DFT results

GeReO₄ (space group No. 13) | r²SCAN | magnetization M: 0.00 μB/atom
BaAl₂Te₄ (space group No. 125) | PBE | magnetization M: 0.00 μB/atom
NbHSe₂ (space group No. 194) | vdW-DF-cx | magnetization M: 0.00 μB/atom
Mn₂AsSe (space group No. 141) | r²SCAN (remark: the magnetic order is undecided) | magnetization M: 2.23 μB/atom
LuYO₃ (space group No. 8) | r²SCAN | magnetization M: 0.00 μB/atom
Ag3FeCl6 (space group P-31m) | r²SCAN+rVV10 | magnetization M: 0.00 μB/atom
RhGeSe (space group No. 14) | r²SCAN | magnetization M: 0.00 μB/atom
SiTe2 (space group C222) | rev-vdW-DF2 | magnetization M: 0.00 μB/atom
δ-TiCu (space group No. 123) | PBE | magnetization M: 0.00 μB/atom
ZrPdSn (space group No. 216) | HSE06 | magnetization M: 0.00 μB/atom
Ba₂MgF₆ (space group No. 225) | HSE06 | magnetization M: 0.00 μB/atom
Rb₂NaVO₄ (space group No. 82) | r²SCAN | magnetization M: 0.00 μB/atom
Na₂CaZn₃As₄ (space group No. 8) | r²SCAN+rVV10 | magnetization M: 0.00 μB/atom
MgHf₂Ga₂ (space group No. 127) | PBE | magnetization M: 0.00 μB/atom
BiFeS₂Cl (space group No. 62) | r²SCAN | magnetization M: 0.00 μB/atom
PbBiO4 (space group Cmmm) | r²SCAN | magnetization M: 0.00 μB/atom
MoCr2Si6 (space group I4/mmm) | r²SCAN | magnetization M: 0.00 μB/atom
W₄Fe₁₁Al₅ (space group No. 87) | r²SCAN | magnetization M: 0.00 μB/atom
MnVO3F3 (space group P1) | PBEsol | magnetization M: 0.00 μB/atom
HfMn₃Rh₄ (space group No. 229) | r²SCAN | magnetization M: 1.70 μB/atom
PbCdMo₂O₈ (space group No. 82) | r²SCANh | magnetization M: 0.00 μB/atom
Cs₂RbI₃ (space group No. 123) | HSEsol | magnetization M: 0.00 μB/atom
La₂Co₂Ni₅B₆ (space group No. 12) | PBE | magnetization M: 0.00 μB/atom
CsAg₂AuTe₂ (space group No. 2) | r²SCAN+rVV10 | magnetization M: 0.00 μB/atom
CoS (space group F-43m) | r²SCAN | magnetization M: 0.00 μB/atom
TiTa2V3 (space group R-3m) | PBE | magnetization M: 0.00 μB/atom
Ca₄NiPt₄Ag (space group No. 47) | r²SCAN | magnetization M: 0.03 μB/atom
HfCoH₆ (space group No. 15) | r²SCAN | magnetization M: 0.12 μB/atom
Cr₄Re₂B₃ (space group No. 140) | r²SCAN | magnetization M: 0.00 μB/atom
TlBSe₂S (space group No. 9) | optB86b-vdW | magnetization M: 0.00 μB/atom
U3Si2C (space group P4/mbm) | r²SCAN | magnetization M: 0.00 μB/atom
Be₂P₂O₇ (space group No. 5) | r²SCAN+rVV10 | magnetization M: 0.00 μB/atom